Simulation summary

ZrI2 in Pmn2_1
functional: r2SCAN+rVV10
elastic constant (C11): 93.1 GPa
elastic constant (C12): 14.0 GPa
elastic constant (C13): 9.5 GPa
elastic constant (C22): 88.2 GPa
elastic constant (C23): 8.2 GPa
elastic constant (C33): 30.4 GPa